Simulation summary

PBE+D3(BJ) gives Nb1 S8 Sn1 Ti2 (P-1) (remark: doubtful) a density of states within about 0.4 eV of the Fermi level of 0.328 states/eV per atom.
revPBE gives the Co2 Fe1 (11-20) surface (P-3m1) (6.2 Å thick) (remark: doubtful: it includes the strain energy of another functional's geometry) a surface energy of 2.1 J/m².
DFT (PBE) predicts that the Al2 Ga1 In1 P4 (11-20) surface (P3m1) (3.9 Å thick) has an electron affinity of 3.6 eV.
DFT (r2SCAN) gives the hcp Hf (11-20) surface (4.8 Å thick) a work function of 3.4 eV. In the lab, Hf (P63/mmc) shows a work function of 3.9 eV (commercially pure, 0.2-3% Zr).
DFT (PBEsol) gives the Na4 S4 Sn1 (001) surface (P-42$_1$c) (10.4 Å thick) an ionization potential of 5.9 eV.
PW91 predicts that Al5InP3As3 (P1) has a hole mass (harmonic mean over directions) of 0.262 m_e.
DFT (PBEsol) predicts that a sheet of ZrSnSe4 (P2/m) (2 layers) has a work function of 5.8 eV.
vdW-DF-cx gives the (100) surface of stishovite (SiO2) (P42/mnm) (8.4 Å film) an ionization potential of 8.8 eV. Experimentally, SiO2 (amorphous) has an ionisation energy of 9.4 eV.